First-principles data

Task: estimate the optB88-vdW result for Pt3LiPd (P2/m) (remark: doubtful: it includes the strain energy of another functional's geometry).
Answer: formation energy referenced to the R-3m phases of Pt<sub>3</sub>Pd<sub>2</sub> and Pt<sub>3</sub>Li<sub>2</sub> -64.78 meV/atom